Calculated properties

DFT (PBEsol) gives AlNi in P3m1 a D(E) averaged from about 0.2 eV below to about 0.2 eV above EF of 0.596 states/eV per atom.
LAK predicts that Cd3Se2Te in Immm has a D(E) averaged from about 0.2 eV below to about 0.2 eV above EF of 0.106 states/eV per atom.
DFT (LDA) gives AlB₃P₄ in Imm2 (remark: doubtful) a D(E) averaged from about 0.2 eV below to about 0.2 eV above EF of 0.040 states/eV per atom.
DFT (r2SCAN) predicts that L10 AuCu in P4/mmm (+1% biaxial strain in the (001) plane) has a D(E) averaged from about 0.2 eV below to about 0.2 eV above EF of 0.288 states/eV per atom and a direction-averaged in-plane stress σip (positive for tension) of 0.544 GPa.
DFT (r2SCAN) gives Co₂Ni₂SiGe₃ in Pm (under uniaxial strain of -1% in the [010] direction) a D(E) averaged from about 0.2 eV below to about 0.2 eV above EF of 0.350 states/eV per atom.
DFT (LDA) gives ordered Ta₀.₅Nb₀.₅N in P3m1 a D(E) averaged from about 0.2 eV below to about 0.2 eV above EF of 0.251 states/eV per atom.
AM05 predicts that Li₆CSe in P6̄m2 has a D(E) averaged from about 0.2 eV below to about 0.2 eV above EF of 0.108 states/eV per atom.
vdW-DF2 predicts that Zr2CoNiIn in Cmmm (+0.75% biaxial strain in the (001) plane) has a D(E) averaged from about 0.2 eV below to about 0.2 eV above EF of 0.658 states/eV per atom.
DFT (PBEsol) predicts that MnNiSSe in Pmc2₁ (under uniaxial strain of -0.5% in the [100] direction) has a D(E) averaged from about 0.2 eV below to about 0.2 eV above EF of 0.427 states/eV per atom, a spin polarization near the Fermi level of 77.70 % and a maximum site-projected spin moment of 3.339 μ_B.
DFT (PBEsol) predicts that Cr3TaCN3 in P3m1 has a D(E) averaged from about 0.2 eV below to about 0.2 eV above EF of 0.413 states/eV per atom.
LAK predicts that SnNbO₃ in Pm3̄m has a D(E) averaged from about 0.2 eV below to about 0.2 eV above EF of 0.398 states/eV per atom.
DFT (PBEsol) gives Ru3Pt in Pm-3m a D(E) averaged from about 0.2 eV below to about 0.2 eV above EF of 0.995 states/eV per atom and a Fermi-surface average of vF of 6.100 10⁵ m/s.